tetragonal (P42/nmc) Hf0.5Zr0.5O2 with Al on 3.12% of the cation sites and F on 1.56% of the anion sites, stress-free, one quasi-random Zr16Hf15AlO63F cell by LDA (remark: not checked against measurements) → mean optical permittivity 5.32
In-Ga-Zn oxide (amorphous, 1:1:2 metal atomic ratio), O atom (bonded to 1 Ga and 2 Zn at 1.84 to 1.95 Å), quenched, defect-free, sample ID 2 by r²SCAN (remark: such values missed their lab check; a learned potential made the glass) → quadrupole coupling C_Q of ¹⁷O 3.65 MHz, field-gradient asymmetry η 0.37
decomposition of adsorbed Co(CH2CHCH)(CO)3 to adsorbed Co(CO)3 and adsorbed CH2CHCH on Al/Co-terminated CoAl(110) by rev-vdW-DF2 (remark: this method missed its lab check; the program warned about an electronic state) → activation barrier from the adsorbed reactant 0.03 eV
amorphous InGaZnO4 (cooled at 270 K/ps), O atom (bonded to 1 In and 2 Ga at 1.87 to 2.13 Å), defect-free, quenched sample 1 by r²SCAN (remark: such values missed their lab check; a learned potential made the glass) → quadrupole coupling C_Q of ¹⁷O 6.02 MHz, field-gradient asymmetry η 0.25
W-substituted orthorhombic Pca2_1 Hf0.5Zr0.5O2 (W on 6.25% of cation sites) compensated by vacancies on 3.12% of cation sites, zero stress, single Zr15Hf14W2O64 SQS cell, homogeneous polarization switching with polar and spacer layers interchanged by r2SCAN+rVV10 (remark: another path to the same state is lower) → volume per cation site (at the transition state) 35.49 Å³, theoretical band gap (at the transition state) 3.07 eV
amorphous HfO2 with 6.7 OH per nm², reaction O-H* + HfCp2Cl2 → O-Hf(C5H5)2Cl* + HCl (HfCp2Cl2 = dichlorobis(cyclopentadienyl)hafnium) at a full inhibitor layer of aniline (bound by aniline + OH* → C6H6N* + H2O; 4.2 per nm²), less one molecule per cell,, 1.19 nm² cell by r2SCAN+rVV10 (remark: not checked against measurements; from a constrained structure, not a true saddle; one patch of a glass that a learned potential made) → transition-state energy (relative to the separated reactants) 0.87 eV, activation barrier (from the adsorbed state) 1.78 eV, shift of the transition-state energy by the inhibitor (inhibited less uninhibited surface, each at its best site) 1.43 eV
acid dissociation equilibrium H2SO3 ⇌ H⁺ + HSO3⁻ in aqueous solution, ligand, in any protonation state: sulfite by ωB97M-V/SMD//B3LYP-D4 with no outer waters and a literature proton hydration energy (remark: this method missed its lab check; the method's mean absolute error on like measurements is 3.0 log units) → pKa at 25 °C -2.6, standard Gibbs energy of reaction at 25 °C -14.8 kJ/mol
Si(100)-(2×1) passivated with one H per dimer atom, in which 5.1 H/nm² have been swapped for I, removal of one surface atom as SiI4(g), 1.18 nm² surface cell by rev-vdW-DF2//r2SCAN+rVV10 (remark: not checked against measurements; an upper bound) → removal energy (at the easiest site found, with any ligands taken from the surface) 6.42 eV
1T-PtSe2 monolayer, free-standing, with adjacent upper-face and lower-face Se vacancies at minimum separation and one Hf atom by HSE06+rVV10 on r2SCAN+rVV10 geometries (remark: not checked against measurements; a lower state that displaces an atom of the sheet isn't counted) → barrier to pass through the sheet from its deepest site 1.14 eV
Ru(CH2CHCH2)(ads) → Ru(CH2CHCH)(ads) + H(ads) on the Ru(0001) surface by RPBE//rev-vdW-DF2 → activation barrier from the adsorbed reactant 0.88 eV
dissociation of adsorbed Mo(OH) into adsorbed MoO and H on Mo/N-terminated β-Mo2N(001) by rev-vdW-DF2 (remark: this method missed its lab check) → activation barrier from the adsorbed reactant 1.09 eV
rutile tin dioxide, oxygen monovacancy (V_O), neutral, defect concentration 1 × 10²⁰ cm⁻³ by HSE06 (partly with r2SCAN force constants) + T-matrix and Boltzmann transport (remark: the same calculation in r2SCAN missed its lab check; a lower structure may have been missed; this charge state may not be the stable one) → lattice thermal conductivity at 300 K (perpendicular to c) 24.5 W/(m K), lattice thermal conductivity at 300 K (along c) 37.0 W/(m K)
(B, Lu)-codoped w-AlN with B on 4.17% and Lu on 4.17% of cation sites, zero external stress, random alloy modelled by one Al44B2Lu2N48 SQS, no domain walls by r²SCAN (remark: not checked against measurements) → piezoelectric constant e33 1.47 C/m², piezoelectric constant e31 -0.55 C/m², piezoelectric constant e15 -0.27 C/m², piezoelectric constant e31,f of a clamped film -1.00 C/m²
the gas-phase dissociation GaCl3(NHMe2)⁺ (in loosely held pieces) → GaCl2(NHMe2) + Cl⁺ by ωB97M-V//ωB97X-D3(BJ) (remark: not checked against measurements) → dissociation energy at 0 K 8.15 eV
gas-phase reaction Mo(SiMe3)F5 → MoF5 + SiMe3 by a collision-limit estimate on ωB97M(2)//PBE0-D3(BJ) (remark: not checked against measurements) → log10 of an upper bound on the high-pressure rate constant in s⁻¹ (200 °C) 3.0, log10 of an upper bound on the high-pressure rate constant in s⁻¹ (300 °C) 5.9, log10 of an upper bound on the high-pressure rate constant in s⁻¹ (400 °C) 7.9
CH3NCH2(ads) → CH3NCH(ads) + H(ads) on the Co(0001) surface by RPBE//rev-vdW-DF2 (remark: not checked against measurements) → reaction energy (each species adsorbed separately) -0.37 eV